the asymmetric 21.8° grain boundary (1 -5 3)/(1 -17 5) (Σ21) in fcc Cu was studied in PBEsol + Landauer transport (remark: the same calculation in r2SCAN missed its lab check), where its specific resistance equals 0.136 fΩ m², its mean electron reflection probability (incident from the (1 -5 3) grain) equals 14.1 %, its mean electron reflection probability (incident from the (1 -17 5) grain) equals 13.0 % and its Landauer conductance per area equals 0.9939 ×10¹⁵ S/m².